Computed values

| crystal | case | functional | remark | result |
|---|---|---|---|---|
| alpha-quartz SiO<sub>2</sub> | Be replacing Si (Be<sub>Si</sub>), charge -1, spin 1/2, about C1 symmetry, nucleus: Si with 4 O at 1.61 Å, 4.25 Å from the atom with the most spin | HSE06 | - | net unpaired spin inside the atomic Voronoi polyhedron 0.001 electrons; local p-channel spin population (PAW-sphere projection) 0.001 electrons |
| the product complex of the gas-phase ligand exchange ZrCl4 + Al(N(CH3)2)3 → Zr(N(CH3)2)Cl3 + Al(N(CH3)2)2Cl | singlet | ωB97X-D3(BJ) | - | ΔS with respect to the free reactants at 298 K and 1 bar -197.1 J/(mol K); bond length d_Zr–N of the additional bond between the two reacting species 2.25 Å; MBO(Zr–N) for the additional bond between reactants 1 and 2 0.60; Hirshfeld charge of the first reactant fragment -0.20 e |
| OH⁻ attack on the Si-O bond of Si(OH)<sub>2</sub>F-OH in water | 3 additional explicit water molecules, 1 M etchant, associative mechanism | r²SCAN-D4/SMD//B3LYP-D4 | this method missed its lab check; the change with temperature is unreliable | log10(k<sub>Eyring</sub>/s⁻¹) per bond at 80 °C with 1 mol/L etchant 5.7 |
| In on 1L 1T-SnS<sub>2</sub> (one adsorbed atom) | - | rev-vdW-DF2 | the same calculation in r2SCAN+rVV10 missed its lab check on metal adatoms | adsorption energy relative to the free atom (negative = bound) -2.546 eV |